Computed values

formula; case; theory; CRTA Seebeck coefficient α at n_h = 10¹⁹ cm⁻³ and T = 600 K [uV/K]; transport effective mass at a hole density of 10¹⁹ cm⁻³ and 600 K [m0]; N_v*K* (p-type, 10¹⁹ cm⁻³, 600 K); (S²σ)_max for hole doping (CRTA, τ = 10 fs, T = 600 K) [μW/(cm K²)]; maximum p-type power factor along the best axis at 600 K (τ = 10 fs) [μW/(cm K²)]; best-to-worst-axis S²σ ratio at 600 K, at the hole concentration that maximizes the best-axis S²σ
zinc-blende Ge0.5Si0.5; temperature: 600, bands: hse06, doping: 19; Boltzmann transport at a constant relaxation time (r2SCAN's bands fitted to HSE06's, with spin-orbit coupling); 353; 0.34; 3.5; 33.0; 33.0; 1.0